Simulation summary

Ag1 Na1 Te1 in P4/nmm, tetragonal was studied in GGA-PBEsol, where its fraction of the positive contribution to thermal expansion canceled by modes with negative Grüneisen parameters at 300 K (PBEsol) equals 0.0 %.